Simulation summary

## second saddle point on the path by which water, aided by NH$_{3}$, cleaves the Si–N bond of the silicon nitride model compound Si(OH)$_{3}$-NH$_{2}$ in aqueous solution, 3 further explicit waters, etchant at 1 mol/L, associative path; at this point: H transfer
B3LYP-D4/C-PCM results
Si–N(leaving group) distance: 2.024 Å
magnitude of the unstable-mode frequency: 574 cm-1

## CuCl···Si$_{2}$H$_{6}$ precursor complex on the gas-phase silylation pathway to Cu(SiH$_{3}$) + SiH$_{3}$Cl, spin singlet
ωB97X-D3(BJ) results
r_Si–Cl (bond formed during the reaction): 3.81 Å
Mayer bond index of the Si-Cl bond that the reaction creates: 0.00

## clean (0001) surface of ruthenium, reaction [C2H3O2]* + Ta(NMe2)5 → NMe2* + [C2H3O2]Ta(NMe2)4* (Ta(NMe2)5 = pentakis(dimethylamido)tantalum) at a full inhibitor layer of acetic acid (bound by AcOH → C2H3O2* + ½ H2; 7.6 per nm²), 1.57 nm² surface unit cell, gas-phase pressure of 10 Pa
transition-state theory on rev-vdW-DF2//r²SCAN+rVV10 results
remark: not checked against measurements; a surface atom is drawn up, over an unknown barrier; from a constrained structure, not a true saddle; with estimated vibrations
log10(k/s⁻¹) from the adsorbed state at 250 °C: -60.0

## tetragonal (P42/nmc) ZrO2 with Y on 12.5% of the cation sites and Ta on 12.5% of the cation sites, stress-free, one quasi-random Zr24Y4Ta4O64 cell
r²SCAN+rVV10 results
cell volume normalized per cation site: 33.97 Å^3

## InSe$_{2}$Ta in No. 187
r²SCAN + Boltzmann transport with electron-phonon scattering results
remark: this method missed its lab check; the lattice has imaginary phonons at 295 K in one or more functionals; the phonons aren't converged
electrical resistivity due to phonon scattering at 295 K, current along a: 99.5 micro-ohm cm
ρ$_{c}$(295 K), phonon-limited: 81.3 micro-ohm cm
phonon-limited electrical resistivity at 295 K from the direction-averaged conductivity: 92.6 micro-ohm cm
EMFP at 295 K (ρλ product / phonon-limited resistivity): 2.71 nm

## F/Ge(100), coverage 3.1 F nm⁻², adsorbed on the clean p(2×2) buckled-dimer reconstruction, reaction 1/2 F2(g) → F(surface), 1.28 nm² surface cell
r²SCAN+rVV10 results
remark: this method missed its lab check on metals
average ΔE of reaction over the coverage range from zero to the present coverage: -3.78 eV
interval-averaged reaction energy (coverage from 1.6/nm² to the current coverage): -3.75 eV

## free-standing rutile (P42/mnm) TiO$_{2}$(001) slab with 10 cation layers, (2×2) surface cell of 84 Å², 2 NH$_{3}$ adsorbed per side
r²SCAN+rVV10 results
remark: not checked against measurements
in-plane surface stress τ in the direction of the 9.17 Å cell vector (positive in tension): 0.30 N/m
surface stress f$_{⊥}$ (perpendicular to the 9.17 Å cell edge, positive for tension): 0.30 N/m
absolute shear surface stress along the 9.17 Å lattice vector: 0.05 N/m

## Ta(CH$_{3}$O)$_{5}$(g) + 5 AlI$_{3}$(g) → Ta(s) + 5 Al(CH$_{3}$O)I$_{2}$(g) + (5/2) I2(g)
rev-vdW-DF2 results
remark: this method missed its lab check, putting depositions too far uphill
electronic reaction energy ΔE$_{r}$: 4.49 eV
reaction free energy at 200 °C with each gas at 1 bar: 3.24 eV
reaction free energy at 300 °C with each gas at 1 bar: 2.98 eV
reaction free energy at 400 °C with each gas at 1 bar: 2.73 eV

## Pd$_{2}$Si in No. 189, hydrogen in an interstitial position (H$_{i}$), H at its preferred site, with 4 Pd in its coordination shell
r²SCAN results
shortest hydrogen-palladium distance: 1.76 Å
separation of the hydrogen atom from the closest ideal H-neighboring palladium lattice site: 1.64 Å

## N$_{5}$Ta$_{3}$ in No. 63, ruthenium in an interstitial position (Ru$_{i}$)
r²SCAN results
remark: the spin is unsure; a lower state may be missing
number of unpaired electrons in the +6 charge state: 0.0
number of unpaired electrons in the +5 charge state: 1
number of unpaired electrons in the +4 charge state: 0.0
number of unpaired electrons in the +2 charge state: 0.0
number of unpaired electrons in the +1 charge state: 1
number of unpaired electrons in the 0 charge state: 0.0

## interstitial H near the interface of amorphous SiO$_{2}$ on amorphous InGaZnO$_{4}$ (model 2), 0.4 Å inside a-SiO$_{2}$ from interface 2, coordinated by 1 O (q = +1) or 1 Zn (q = -1)
HSE results
remark: one site in one model; its depth differs with its charge
total spin magnetisation in charge state -1: 0.00 μ_B
shortest bond length of the H atom, to Zn, charge state -1: 1.506 Å
intrinsic atomic orbital charge, H atom, q = -1: -0.44 e

## Ru$_{2}$Si in No. 62, Ru_Si–Si_i defect pair, most stable configuration found
RPBE + dilute-defect thermodynamics with r²SCAN vibrations results
remark: not checked against measurements
log10 c$_{eq}$ (per lattice site) at 400 °C, stoichiometric composition: -21.9
log10 of the equilibrium defect concentration per lattice site at 400 °C with 0.2 at.% excess Ru: -20.4
log10 of the equilibrium defect concentration per lattice site at 400 °C with 0.2 at.% excess Si: -23.3

## monoclinic HfO$_{2}$(001) film with TaN(001) top and bottom electrodes, N atom (bonded to 5 Ta at 2.12 to 2.32 Å; in the electrode's outer plane) in a stack
LAK ΔSCF on r²SCAN geometries results
remark: atoms' shifts narrowly missed their lab check; one small model of the interface; the stack has a lower, rebuilt form
N 1s CEBE (zero at E$_{F}$, scale calibrated to one measured line): 397.69 eV
N 1s chemical shift from the mean binding energy in the electrode interior: 0.06 eV

## a 6-atom Ir cluster on α-cristobalite SiO2(101) with 4.9 NH2 per nm², lowest form found, unreacted with the surface
HSE06+D3(BJ)//r²SCAN+rVV10 results
remark: the same calculation in r2SCAN+rVV10 missed its lab check; may include a change of the surface itself; the surface is metastable, as it has a lower form
island binding energy per atom with respect to well-separated adatoms (> 0 if bound): 1.13 eV
binding energy per atom relative to free atoms (positive = bound): 4.02 eV

## the gas-phase dissociative electron attachment e⁻ + V(O)Me2 → VMe2⁻ + O
ωB97M-V//ωB97X-D3(BJ) results
remark: not checked against measurements; unsure, as CCSD(T) disagrees
E$_{th}$ (thermochemical, 0 K): 5.65 eV

## amorphous InGaZnO$_{4}$, O atom (bonded to 2 In and 1 Zn; to 2 In and 2 Zn without the defect; 2.66 Å from the defect) at an O vacancy (charge +2; the missing O was bonded to 3 In and 1 Ga; nearest metals In at 2.2 Å, Ga at 2.4 Å, In at 2.4 Å, In at 2.6 Å and Ga at 3.4 Å)
LAK on r²SCAN geometries results
remark: such values missed their lab check; a learned potential made the glass
¹⁷O C_Q: 3.35 MHz

## O_i defect in amorphous In-Ga-Zn oxide, cation ratio In:Ga:Zn = 1:1:2, at a site where it rests at charge 0 as a peroxide ion, with O bonded to Ga at 2.14 Å, Zn at 2.16 Å, In at 2.22 Å, and O bonded to Ga at 1.91 Å, Zn at 2.10 Å, Zn at 2.11 Å
HISS results
remark: a learned potential made the glass; not checked against measurements, and a related check on crystals missed; a single hole may be bound too weakly; one site in one model
effective correlation energy U_eff: -0.95 eV

## a-La$_{2}$Si$_{2}$O$_{7}$, reaction Si-O + H2O → Si-OH + H-O of one molecule with one Si-O bond, at one 1.64 Å bond picked as typical, with the attacked Si bonded to 4 O, and the leaving O to 1 Si and 2 La at angles of 95° and 118° to the bond, with the molecule beside it, before it reacts
r²SCAN+rVV10 results
remark: a learned potential made the glass; other bonds change too
Si–O distance (attacked atom to leaving atom): 1.64 Å
Si–O distance (attacked atom to the molecule's O): 3.11 Å
O(molecule)–H(transferred) distance: 1.01 Å
r(leaving O···transferred H): 2.87 Å

## aqueous cleavage of the Ge-H bond of GeH(GeH3)2-H (a cluster model of germanium) by water (helped by F⁻), microsolvated by 3 additional H2O, c(etchant) = 1 mol/L, direct path without an adduct
PBE0-D3(BJ)/SMD//B3LYP-D4 results
remark: this method missed its lab check
ΔG$_{RC}$ relative to isolated reactants (T = 25 °C): 25.4 kJ mol⁻¹
ΔG‡ vs. separated reactants (Ge–O formation, Ge–H cleavage, H transfer, 25 °C): 151.7 kJ mol⁻¹
relative free energy of the product complex (PC) at 25 °C, with the sum of the isolated reactants set to zero: 35.0 kJ mol⁻¹

## 3C-CSi in No. 216, silicon-site copper (CuSi), most stable geometry for each charge state
DD-r²SCAN results
remark: the spin is unsure; not checked against measurements
charge-state transition level (+/0) referenced to the VBM: 0.29 eV
shift per unit pressure of the (+1/0) defect level measured from the valence band edge, E$_{T}$ − E$_{V}$: 3 meV/GPa
pressure derivative of the (+1/0) level depth below the conduction-band minimum: -5 meV/GPa

## a shorted capacitor of tetragonal (P4mm) BaTiO3 (001) between Au(001) electrodes, 16 cation planes thick, ending in TiO2 below and BaO above, fcc Au strained to fit the film, abrupt single-domain model, polarized toward the top interface
PBEsol with a finer k-mesh on r²SCAN+rVV10 geometries results
remark: the same calculation in HSE06 missed its lab check; sensitive to the k-mesh; a band edge is near the Fermi level in r2SCAN+rVV10, so carriers may spill into the film
electron barrier height for polarization directed away from the interface: 0.24 eV
electron injection barrier at the electrode to which the polarization points: 0.41 eV
Φ$_{p}$ (P pointing away from the interface): 1.58 eV
E$_{F}$ − E$_{V}$ at the interface that the polarisation points towards: 1.42 eV

## hydrogenated amorphous silicon, with 10% H
r²SCAN on r²SCAN+rVV10 cells results
remark: a learned potential made the glass
static dielectric constant: 11.52
electronic dielectric constant: 11.04

## otherwise clean mixed-dimer GaP(001)-(2×4) surface, reaction C2H5* → H* + C2H4(g) (β-hydride elimination; the group's β H atom goes to a surface P atom that is bonded to its site) at the two atoms of one dimer (Ga-C2H5 and bare P), 2.36 nm² surface cell
rev-vdW-DF2//r²SCAN+rVV10 results
remark: not checked against measurements
reaction energy ΔE$_{r}$ to the isolated products: 0.94 eV
ΔE$_{rxn}$ (adsorbed products, before desorption): 0.82 eV
ΔE$_{des}$ of the gaseous product: 0.12 eV

## amorphous phase of In-Ga-Zn-O with 3:1:2 cation stoichiometry, Zn atom (bonded to 5 O; to 6 O without the defect; 2.55 Å from the defect) at interstitial H (charge -1; as H on metal; nearest metals Zn at 1.6 Å, In at 2.1 Å, Zn at 2.6 Å, Zn at 2.7 Å and Zn at 3.1 Å)
HSE06 on r²SCAN geometries results
remark: such values missed their lab check; a learned potential made the glass; usually not the lowest form at this charge
⁶⁷Zn quadrupole coupling constant (C_Q): 20.1 MHz

## PH$_{3}$ adsorption on Si(100)-2×1 with a single H on each atom of every dimer, intact molecule, surface coverage 0.85 nm^-2
r²SCAN+rVV10 results
net Bader charge of the adsorbate: 0.01 e
adsorbate-induced shift of the vacuum level: -0.14 eV

## a-HfO$_{2}$ (6.7 OH/nm²), reaction O-H* + Hf(NEtMe)4 → O-Hf(NEtMe)3* + HNEtMe (Hf(NEtMe)4 = tetrakis(ethylmethylamido)hafnium) at a full inhibitor layer of bis(dimethylamino)dimethylsilane (bound by SiMe2(NMe2)2 + H* → SiC4H12N* + C2H7N; 1.7 per nm²), 1.19 nm² surface unit cell, gas-phase pressure of 10 Pa
transition-state theory on r²SCAN+rVV10 results
remark: not checked against measurements; a surface atom is drawn up, over an unknown barrier; an unconfirmed saddle; one patch of a glass that a learned potential made; with estimated vibrations
Arrhenius activation energy for reaction from the adsorbed state (250 °C): 1.74 eV
log10 of the pre-exponential factor for the reaction from the adsorbed state in s⁻¹ at 250 °C: 11.0
log10(k/s⁻¹) from the adsorbed state at 250 °C: -5.8
log10 k$_{r}$ (reverse reaction, k$_{r}$ in s⁻¹) at 250 °C: 3.1
log10 of the reaction probability at 250 °C: -17.4

## wurtzite-structured GaN(0001) thin film with cobalt (0001) top and bottom electrodes shorted together, 8 cation planes thick, hcp Co strained to fit the film, abrupt single-domain model, at the interface that the polarization points away from
r²SCAN+rVV10 results
remark: not checked against measurements; an electrode reconstructed
distance along the interface normal from the film's last cations to the 1st electrode layer: 2.56 Å
buckling of the interfacial electrode plane: 0.12 Å
areal charge density σ of the nearer electrode half from Bader analysis: 3.87 e/nm²
mean magnetic moment in the electrode's first plane: 1.87 μB
mean QTAIM charge of the outermost N atoms in the film: -1.54 e
maximum height of the film's N atoms above its outermost cation plane: 0.71 Å

## otherwise H-covered Si(110), reaction SiH2Cl* → SiH* + HCl(g) (elimination from an adsorbed fragment; the group's Cl leaves with one of its own H atoms) at two bonded surface atoms (Ge-SiH2Cl and Ge-H), 1.25 nm² cell
transition-state theory on r²SCAN+rVV10 results
remark: not checked against measurements; the products lie above the transition state
log₁₀ of the first-order rate constant for barrier crossing at 400 °C, in s⁻¹: -6.3
log₁₀ of the first-order rate constant for barrier crossing at 600 °C, in s⁻¹: -1.7
log₁₀ of the first-order rate constant for barrier crossing at 800 °C, in s⁻¹: 1.1
log₁₀ of the first-order rate constant for barrier crossing at 1000 °C, in s⁻¹: 3.1

## cyclo[C(CHCH$_{2}$)CHCHCHCHCH] surface species on molybdenum (321)
detailed balance with unit sticking on optB88-vdW//rev-vdW-DF2 results
remark: the same calculation in rev-vdW-DF2 missed its lab check on binding energies
log10 k$_{des}$(200 °C) in s⁻¹: -19.6
log10 k$_{des}$(300 °C) in s⁻¹: -12.8
log10 k$_{des}$(400 °C) in s⁻¹: -8.0

## amorphous phase of In-Ga-Zn-O with 10:1:1 cation stoichiometry, O atom (bonded to 2 In, 1 Ga and 1 Zn at 1.97 to 2.21 Å), undefected host, quenched structure no. 2
r²SCAN results
remark: such values missed their lab check; a learned potential made the glass
¹⁷O C_Q: -3.12 MHz
asymmetry parameter η of the electric field gradient tensor: 0.81

## vapor-phase elimination of atomic F from RuO$_{3}$F$_{2}$ to give RuO$_{3}$F
B2GP-PLYP-D3(BJ)//ωB97X-D3(BJ) results
remark: not checked against measurements
bond strength (BDE, 0 K): 1.06 eV

## vapor-phase elimination of atomic O from SeO$_{2}$Cl$_{2}$ to give SeOCl$_{2}$
r²SCAN-D4//ωB97X-D3(BJ) results
remark: not checked against measurements
bond strength (BDE, 0 K): 2.30 eV